Computed values

formula & case & functional & remark & harmonic wavenumber [cm-1] \\
\hline
SiO2 (amorphous, surface OH: 4.1 nm⁻²) & band of the Si-O stretch of OH bonded to Si (mixed with the Si-O stretch of O bonded to Ru and Si; the highest in wavenumber of 3 such; one mode per cell) at the reacting site after the step O-H* + O-Ru(C5H5)* → (O)2Ru* + CpH (earlier: RuCp2 binds at O-H and loses Cp as CpH), cell area 1.5 nm² & rev-vdW-DF2 & such values missed their lab check in r2SCAN+rVV10; one small patch, and a learned potential made the glass; the product may have lower forms & 997 \\